Calculated properties

A thin (001)-oriented layer of TaPt2 (~8 Å thick ({11-20} of the parent hexagonal lattice)) was studied in HSE03, where its calculated band gap equals 0.00 eV.
Within DFT-PBEsol, the point defect Mo_Pd (site 3 of 3) in tetragonal PdS (1-in-16 replacement) (remark: doubtful: the moment doesn't fit the electron count, so bands are partly filled on this k-mesh) is found to have a net spin moment of the cell of 0.820 μB and a largest spin moment on one atom of 0.418 μB.
In substituting for Al in RuAl2 [Fddd] (1 in 32) was studied in DFT-HSE06, where its substitution energy equals 1.75 eV.
The (100) face of Mg3MnO4 [I4/mmm] (10.6 Å slab) was studied in DFT-r2SCAN (remark: not the ground state), where its net magnetic moment equals 0.62 μB per atom.
Within PBEsol+DMFT, the point defect Cu_Mg in MgFe2 [Fd-3m] (1-in-8 replacement) is found to have a largest lasting moment of a d shell in the paramagnet of 1.359 μB and a largest instantaneous moment of a d shell of 2.123 μB.
The point defect Y_Ca× in CaYSc2Se4 [P2/m] (supercell size: 32 atoms, reference: pure elements) was studied in PET-MAD-S 1.6 (machine-learned potential), where its formation energy equals 0.31 eV.
The (100) face of BaPt4Si4 [I4/m] (4.2 Å slab) was studied in DFT-r2SCAN, where its surface energy equals 1.18 J/m².
Within DFT-r2SCAN, MgHfZn2 [Fm-3m] is found to have a volume of 17.1 Å³ per atom.
The point defect Sn_Al (site 3 of 3) in ordered Sc0.5Al0.5N [C2/m] (1-in-8 replacement) was studied in MACE-MPA-0 (machine-learned potential), where its substitution energy equals 3.42 eV.
Within DFT-PBEsol, the point defect Cd_In (site 1 of 2) in ordered In0.5Al0.5P [Aem2] (1-in-8 replacement) (remark: doubtful) is found to have a substitution energy of 1.02 eV.
Within optPBE-vdW, Ru2PtAl3 [Cmmm] (remark: doubtful: it includes the strain energy of another functional's geometry) is found to have a formation energy of -0.85 eV per atom.
Within r2SCAN+SOC, the point defect V_Zn× (site 1 of 2) in Sr2AuZn3 [Fmmm] (supercell size: 36 atoms, reference: pure elements) (remark: doubtful: it includes the strain energy of another functional's geometry) is found to have a formation energy of 0.71 eV.